Formula & Space group & Case & Functional & Result \\
\hline
Ru$_2$Lu$_2$O$_7$ & Fd-3m & (110) slab, terminated by a half-occupied layer of O over a half-occupied layer of LuRu, a half-occupied layer of O and LuRuO$_3$ & r2SCAN meta-GGA & outer atoms move out from slab middle (O) -0.14 Å \\
Sn$_3$Ga$_2$La$_3$ & Cmcm & (111) slab, terminated by La over La and Ga & r2SCAN meta-GGA & outer atoms move out from slab middle (La) -0.24 Å \\
orthorhombic bismuth trifluoride & - & (011) slab, terminated by F over Bi & r2SCAN meta-GGA & outer atoms move out from slab middle (F) 0.24 Å \\
trirutile magnesium antimonate & - & (101) slab, terminated by a half-occupied layer of O over a half-occupied layer of Mg, a half-occupied layer of O and O & r2SCAN meta-GGA & outer atoms move out from slab middle (O) 0.07 Å \\
silicon & Ia-3 & (211) slab, terminated by a half-occupied layer of Si over Si & r2SCAN meta-GGA & outer atoms move out from slab middle (Si) -1.09 Å \\
Ag6PtF12 & R-3 & (11-20) surface, ending in Ag over F, F, Ag and 2 F & r2SCAN meta-GGA & outer atoms move out from slab middle (Ag) -1.11 Å \\
Zr$_3$As$_4$O$_{20}$ & P-1 & (1-11) slab, terminated by O (out of 3 O) over 2 O (out of 3 O) and O & r2SCAN meta-GGA & outer atoms move out from slab middle (O) -0.20 Å \\
BaSiN$_2$ & Cmce & (021) slab, terminated by SiN$_2$ over Ba & r2SCAN meta-GGA & outer atoms move out from slab middle (N) -0.26 Å; outer atoms move out from slab middle (Si) -0.39 Å \\
Rb2Ni(SeO4)2·6H2O & P21/c & (100) surface, ending in O over O and RbH3 & r2SCAN+U & outer atoms move out from slab middle (O) -0.11 Å \\
cobalt diphosphide & P2$_1$/c & (010) slab, terminated by P over Co & r2SCAN meta-GGA & outer atoms move out from slab middle (P) -0.01 Å \\
Ni$_2$MgO$_3$ & Immm & (103) slab, terminated by Ni2MgO3 over Ni2MgO3 & r2SCAN+U & outer atoms move out from slab middle (Ni) -0.04 Å; outer atoms move out from slab middle (O) 0.00 Å; outer atoms move out from slab middle (Mg) -0.03 Å \\
Ir$_3$LaGe$_2$ & P6/mmm & (10-10) slab, terminated by a half-occupied layer of Ir over Ge & r2SCAN meta-GGA & outer atoms move out from slab middle (Ir) -0.40 Å \\
Pd$_2$RuY$_3$ & P4/mmm & (101) slab, terminated by YPd over YRu & r2SCAN meta-GGA & outer atoms move out from slab middle (Pd) -0.22 Å; outer atoms move out from slab middle (Y) -0.12 Å \\
MgZnZrO4 & Imma & (101) surface, ending in half a plane of Mg over Zn & r2SCAN meta-GGA & outer atoms move out from slab middle (Mg) -0.22 Å \\
Pd$_5$ScS & P4/mmm & (101) slab, terminated by a half-occupied layer of Pd over Pd and Pd & r2SCAN meta-GGA & outer atoms move out from slab middle (Pd) -0.27 Å \\
NiPdF6 & R-3 & (01-12) surface, ending in half a plane of F over 2 F and NiPd & r2SCAN+U & outer atoms move out from slab middle (F) 0.01 Å \\
NiAs-type molybdenum mononitride & P6$_3$/mmc & (0001) slab, terminated by a half-occupied layer of N over Mo & r2SCAN meta-GGA & outer atoms move out from slab middle (N) -0.28 Å \\
Cu$_2$SrBaO$_4$ & Amm2 & (110) slab, terminated by Cu2SrBaO4 over Cu2SrBaO4 & r2SCAN meta-GGA & outer atoms move out from slab middle (Cu) -0.18 Å; outer atoms move out from slab middle (Sr) -0.24 Å; outer atoms move out from slab middle (Ba) 0.12 Å \\
Ti3O & P312 & (11-23) surface, ending in 3 Ti over 2 O & r2SCAN meta-GGA & outer atoms move out from slab middle (Ti) -0.09 Å \\
Pt$_5$P$_2$ & C2/c & (100) slab, terminated by P over Pt & r2SCAN meta-GGA & outer atoms move out from slab middle (P) -0.06 Å \\
SnHgCu$_2$Se$_2$S$_2$ & C2 & (100) slab, terminated by a half-occupied layer of Cu over SeS & r2SCAN meta-GGA & outer atoms move out from slab middle (Cu) -1.14 Å \\
strontium orthostannate & Cmce & (110) slab, terminated by O over O and Sr & r2SCAN meta-GGA & outer atoms move out from slab middle (O) -0.24 Å \\
AlMnF$_5$ & Cmcm & (001) slab, terminated by a half-occupied layer of AlF over 2 F & r2SCAN+U & outer atoms move out from slab middle (Al) -0.47 Å; outer atoms move out from slab middle (F) 1.11 Å \\
La$_6$PS$_5$ & C2/m & (131) slab, terminated by La$_6$PS$_5$ over La$_6$PS$_5$ & r2SCAN+rVV10 & outer atoms move out from slab middle (La) -0.14 Å; outer atoms move out from slab middle (S) 0.08 Å; outer atoms move out from slab middle (P) 0.07 Å \\
europium dicarbide & I4/mmm & (101) slab, terminated by a half-occupied layer of Eu over C & r2SCAN meta-GGA & outer atoms move out from slab middle (Eu) 0.10 Å \\
PbGe(PO4)2 & C2/c & (100) surface, ending in half a plane of Pb over O & r2SCAN meta-GGA & outer atoms move out from slab middle (Pb) -0.38 Å \\
Sr$_3$Ge$_2$As$_4$ & P2$_1$/c & (100) slab, terminated by Sr (out of SrGe) over a half-occupied layer of As, Ge, 2 Sr, Ge (out of SrGe) and As & r2SCAN+rVV10 & outer atoms move out from slab middle (Sr) -0.49 Å \\
Al$_7$GaO$_{12}$ & R-3 & (0001) slab, terminated by GaAl$_3$ over 12 O & r2SCAN meta-GGA & outer atoms move out from slab middle (Ga) -0.57 Å; outer atoms move out from slab middle (Al) -0.72 Å \\
Sn$_2$PdLa & Cmcm & (010) slab, terminated by Sn over La & r2SCAN meta-GGA & outer atoms move out from slab middle (Sn) -0.03 Å \\
Pt$_2$ScSi & Cmcm & (130) slab, terminated by Si over Sc & r2SCAN meta-GGA & outer atoms move out from slab middle (Si) -0.06 Å \\
Ir$_2$SrO$_6$ & P-31m & (0001) slab, terminated by a half-occupied layer of Sr over 3 O & r2SCAN meta-GGA & outer atoms move out from slab middle (Sr) -0.49 Å \\
2H-silver cobalt oxide & - & (10-11) slab, terminated by a half-occupied layer of Co over O & r2SCAN+U & outer atoms move out from slab middle (Co) -0.33 Å \\